Calculated properties

1. GaAs, doped with 10^19.6 cm⁻³ Zn, grown at 1000 °C with anion share 0.6: HSE (33% exact exchange) defect energies in mass action log10 of the solubility per cm³ 20.30, supersaturation -0.379 eV
2. Li-doped Cu2O (10^16.1 cm⁻³) grown at 890 °C with an anion share of 1: HSE06 defect energies in mass-action equilibrium (remark: a lower limit) log10 of the solubility per cm³ 21.50
3. CuAlS2:Zn (N_Zn = 10^18.5 cm⁻³, T_growth = 600 °C, anion share = 1, Cu share = 1): our DFT code (r²SCAN) log10 of the solubility per cm³ 20.64, supersaturation -0.389 eV
4. CuInSe2:Zn (N_Zn = 10^18 cm⁻³, T_growth = 650 °C, anion share = 1, Cu share = 1): our DFT code (r²SCAN) (remark: a lower limit) log10 of the solubility per cm³ 21.50
5. CuGaSe2, doped with 10^19 cm⁻³ Li, grown at 600 °C with anion share 1 and copper share 1: VASP (PBEsol) (remark: a lower limit) log10 of the solubility per cm³ 21.50
6. ZnTe grown in a hydrogen ambient (10^−1 bar, 800 °C, anion share 1) with Li at a doping level of 10^15.2 cm⁻³ and given a post-growth anneal at 500 °C: VASP (PBEsol with hybrid band edges) log10 of the solubility per cm³ 20.68, supersaturation -1.21 eV
7. cubic BN, doped with 10^18.8 cm⁻³ Be, grown at 900 °C with anion share 0: VASP (PBEsol with hybrid band edges) log10 of the solubility per cm³ 13.73, supersaturation 1.20 eV
8. CuGaS2:Be (N_Be = 10^20.25 cm⁻³, T_growth = 950 °C, anion share = 1, Cu share = 1): our DFT code (r²SCAN) log10 of the solubility per cm³ 21.06, supersaturation -0.258 eV
9. CuInSe2 with 30% CuGaSe2, doped with 10^19 cm⁻³ Li, grown at 650 °C with anion share 1 and copper share 0.75: HSE with 33% exact exchange (remark: a lower limit) log10 of the solubility per cm³ 21.50
10. GaSe:Cd,O ([Cd] = 10^18.3 cm⁻³, [O] = 10^20.3 cm⁻³) grown at 900 °C with anion share 1: HSE06 defect and phase energies in mass-action equilibrium log10 of the solubility per cm³ 17.40, supersaturation 0.361 eV
11. GaP incorporating 5% AlP and 10^18.4 zinc atoms per cm³, grown at 1000 °C with anion share 0.55 under a hydrogen pressure of 10^−1 bar and subsequently heat-treated at 475 °C: HSE (33% exact exchange) defect and phase energies in mass action log10 of the solubility per cm³ 19.62, supersaturation -0.553 eV
12. CuBr doped with lithium (10^19.4 cm⁻³) and silver (10^18.4 cm⁻³) and annealed at 200 °C following growth at 200 °C in 10^−3 bar of hydrogen with anion share 1: VASP (PBEsol with hybrid band edges) (remark: hydrogen from H2 or its compound with the anion, whichever gives it the lower chemical potential; a lower limit) log10 of the solubility per cm³ 21.50
13. CuAlS2–CuGaS2 alloy (10% CuGaS2) with zinc and germanium doping concentrations of 10^20.5 and 10^20.2 cm⁻³, respectively (growth temperature 950 °C, anion share 1, copper share 1): VASP (PBEsol with hybrid band edges) log10 of the solubility per cm³ 21.13, supersaturation -0.163 eV